SrInP in P3m1 by r2SCAN + SOC -> spin-splitting energy ΔE (VB) 0.00 meV, spin-splitting energy ΔE (CB) 29 meV
Ba3TaN3Cl2 in P63cm by r2SCAN + SOC -> spin-splitting energy ΔE (VB) 0.00 meV, valence-band spin-splitting coefficient α 0.07 eV Å, spin-splitting energy ΔE (CB) 0.00 meV
Tl3HSe2O8 in C2/m by r2SCAN + SOC -> spin-splitting energy ΔE (VB) 0.00 meV, valence-band spin-splitting coefficient α 0.00 eV Å, spin-splitting energy ΔE (CB) 0.00 meV, spin-splitting parameter α of the conduction band 0.00 eV Å
Tl2CaO4 in Cmcm by r2SCAN + SOC -> spin-splitting energy ΔE (VB) 0.00 meV, valence-band spin-splitting coefficient α 0.00 eV Å, spin-splitting energy ΔE (CB) 0.00 meV, spin-splitting parameter α of the conduction band 0.00 eV Å
As2Se2S in P-1 by r2SCAN + SOC -> spin-splitting energy ΔE (VB) 0.00 meV, valence-band spin-splitting coefficient α 0.00 eV Å, spin-splitting energy ΔE (CB) 0.00 meV, spin-splitting parameter α of the conduction band 0.00 eV Å
CsNa5Sb2 in Immm by r2SCAN + SOC -> spin-splitting energy ΔE (VB) 0.00 meV, valence-band spin-splitting coefficient α 0.00 eV Å, spin-splitting energy ΔE (CB) 0.00 meV, spin-splitting parameter α of the conduction band 0.00 eV Å
C9H14BrNO in Cc by r2SCAN + SOC -> spin-splitting energy ΔE (VB) 2 meV, spin-splitting energy ΔE (CB) 2 meV
cubic ZrO2 by r2SCAN + SOC -> spin-splitting energy ΔE (VB) 0.00 meV, valence-band spin-splitting coefficient α 0.00 eV Å, spin-splitting energy ΔE (CB) 0.00 meV, spin-splitting parameter α of the conduction band 0.00 eV Å
AgInCr2O8·2H2O in P-1 by r2SCAN + SOC -> spin-splitting energy ΔE (VB) 0.00 meV, valence-band spin-splitting coefficient α 0.00 eV Å, spin-splitting energy ΔE (CB) 0.00 meV, spin-splitting parameter α of the conduction band 0.00 eV Å
Fr2NbOF5 in I4mm by r2SCAN + SOC -> spin-splitting energy ΔE (VB) 2 meV, valence-band spin-splitting coefficient α 0.07 eV Å, spin-splitting energy ΔE (CB) 0.00 meV
C11H15N3O7 in P-1 by r2SCAN + SOC -> spin-splitting energy ΔE (VB) 0.00 meV, valence-band spin-splitting coefficient α 0.00 eV Å, spin-splitting energy ΔE (CB) 0.00 meV, spin-splitting parameter α of the conduction band 0.00 eV Å
SrMg2(AsO4)2 in P-1 by r2SCAN + SOC -> spin-splitting energy ΔE (VB) 0.00 meV, valence-band spin-splitting coefficient α 0.00 eV Å, spin-splitting energy ΔE (CB) 0.00 meV, spin-splitting parameter α of the conduction band 0.00 eV Å